Computed values

## BaAg2In2 [Cmme], Cs substituting for Ba, 1 in 6
r2SCAN results
density of states within about 0.4 eV of the Fermi energy: 0.562 states/eV per atom

## Y2RuAgC [P4/mmm, tetragonal], cadmium on the silver site, 1 out of 6
PBEsol results
density of states within about 0.4 eV of the Fermi energy: 0.440 states/eV per atom

## Zr3SiO [Cmcm], Pb substituting for Zr (site 2 of 2), 8.33% Pb
TM results
density of states within about 0.4 eV of the Fermi energy: 0.509 states/eV per atom

## Ca2MgZn3 [P63/mmc], neutral Mg vacancy, 36-atom cell
SOGGA11 results
density of states within about 0.4 eV of the Fermi energy: 0.559 states/eV per atom

## FePt9Ga2 [P4/mmm, tetragonal], zinc on the gallium site, 1 out of 8
PBEsol results
remark: not the ground state
density of states within about 0.4 eV of the Fermi energy: 0.711 states/eV per atom
near-E_F spin polarization: -0.52 %
M_tot per cell: 18.36 Bohr magnetons
max. atomic spin moment m_s: 3.356 Bohr magnetons

## Mn3Pd4Zn [I4/mmm, tetragonal]
PBEsol results
density of states within about 0.4 eV of the Fermi energy: 0.382 states/eV per atom
max. atomic spin moment m_s: 3.901 Bohr magnetons

## Ti4C3S [P6_3/mmc, hexagonal]
WC results
density of states within about 0.4 eV of the Fermi energy: 0.278 states/eV per atom

## Ti2VMo5N4 [Pmm2, orthorhombic], neutral nitrogen-site vacancy (next to 5 Mo and 1 V), 24-atom simulation cell
TPSS results
density of states within about 0.4 eV of the Fermi energy: 0.582 states/eV per atom

## BaLa3Ag4 [P4/mmm, tetragonal], neutral silver-site vacancy, 32-atom simulation cell
r²SCAN+SOC results
density of states within about 0.4 eV of the Fermi energy: 0.931 states/eV per atom

## HfNb3CN2 [C2, monoclinic]
r²SCAN+SOC results
density of states within about 0.4 eV of the Fermi energy: 0.381 states/eV per atom

## La8P3NTe4 [R-3m], neutral Te vacancy (site 2 of 2), 32-atom cell
r²SCAN+SOC results
density of states within about 0.4 eV of the Fermi energy: 0.472 states/eV per atom

## Sc2MnPd9 [P4/mmm]
r2SCAN results
density of states within about 0.4 eV of the Fermi energy: 0.709 states/eV per atom
near-E_F spin polarization: -2.51 %
max. atomic spin moment m_s: 4.298 Bohr magnetons

## Sc7P3 [P6_3mc, hexagonal], tungsten on the scandium site (site 1 of 3), 1 out of 28
vdW-DF2 results
density of states within about 0.4 eV of the Fermi energy: 0.970 states/eV per atom

## Ca2Zn4In3Ga [P-4m2, tetragonal], neutral gallium antisite on the indium site (5-fold site), 30-atom simulation cell
r2SCAN results
density of states within about 0.4 eV of the Fermi energy: 0.340 states/eV per atom

## RuCo2CuAl4 [R-3m, rhombohedral]
optPBE-vdW results
density of states within about 0.4 eV of the Fermi energy: 0.571 states/eV per atom

## DyRu3B2 [P6/mmm, hexagonal], carbon on the boron site, 1 out of 12
r2SCAN results
density of states within about 0.4 eV of the Fermi energy: 0.727 states/eV per atom
near-E_F spin polarization: -6.91 %
M_tot per cell: 27.87 Bohr magnetons
max. atomic spin moment m_s: 4.982 Bohr magnetons

## NbRhNi2 [Pmmn, orthorhombic]
r2SCAN results
density of states within about 0.4 eV of the Fermi energy: 0.624 states/eV per atom

## Y3ScIn4 [P4/mmm]
PBEsol results
density of states within about 0.4 eV of the Fermi energy: 0.634 states/eV per atom

## Mg7InCu2Ga2 [P1, triclinic], intermediate pair configuration
r2SCAN results
density of states within about 0.4 eV of the Fermi energy: 0.337 states/eV per atom

## Ca2IrRhGa [C2, monoclinic]
r2SCAN results
density of states within about 0.4 eV of the Fermi energy: 0.430 states/eV per atom
G_Hill: 39.54 GPa
Young's modulus E in the Hill approximation: 103.9 GPa
Poisson's ratio (Voigt–Reuss–Hill average): 0.314
longitudinal sound speed in the polycrystalline material: 4.475 km/s
isotropic aggregate V_S: 2.332 km/s

## Hf2VN3 [P-3m1, trigonal], tungsten on the vanadium site, 1 out of 4
r²SCAN+SOC results
remark: doubtful
density of states within about 0.4 eV of the Fermi energy: 0.510 states/eV per atom

## Hf2CrSi2 [P4/mbm], Ti substituting for Cr, 1 in 6
r2SCAN results
density of states within about 0.4 eV of the Fermi energy: 0.455 states/eV per atom

## Ta2GaC MAX phase [P6_3/mmc, hexagonal], oxygen on the carbon site, 1 out of 8
HSE06 results
density of states within about 0.4 eV of the Fermi energy: 0.306 states/eV per atom

## IrGe4 [P3_121, trigonal], iron on the iridium site, 1 out of 6
r²SCAN+rVV10 results
density of states within about 0.4 eV of the Fermi energy: 0.235 states/eV per atom

## TiTa3Nb2C3 [P3m1, trigonal]
HSE12 results
density of states within about 0.4 eV of the Fermi energy: 0.295 states/eV per atom

## NiAl2O4 [I41/amd], Ag substituting for Ni, 1 in 4
WC results
density of states within about 0.4 eV of the Fermi energy: 0.379 states/eV per atom
near-E_F spin polarization: -83.15 %
M_tot per cell: 6.946 Bohr magnetons
max. atomic spin moment m_s: 1.730 Bohr magnetons

## Mg3YCu8 [Cm, monoclinic]
r2SCAN results
density of states within about 0.4 eV of the Fermi energy: 0.443 states/eV per atom

## Ta4CoP [P4/mcc, tetragonal], tellurium on the phosphorus site, 1 out of 4
optB88-vdW results
density of states within about 0.4 eV of the Fermi energy: 0.701 states/eV per atom

## D024 TiPt3, cadmium on the platinum site (site 2 of 2), Cd doping level: 8.33%
WC results
density of states within about 0.4 eV of the Fermi energy: 0.687 states/eV per atom

## SrPdSi3 [I4mm], Ge substituting for Si (5-fold site), 1 in 27
HSE06 results
density of states within about 0.4 eV of the Fermi energy: 0.280 states/eV per atom

## La5Ag2Sn [I4/mcm], neutral La vacancy (14-fold site), 32-atom cell
r²SCAN+SOC results
density of states within about 0.4 eV of the Fermi energy: 1.200 states/eV per atom

## ZrPd6Zn [P4/mmm, tetragonal]
PBEsol results
density of states within about 0.4 eV of the Fermi energy: 0.651 states/eV per atom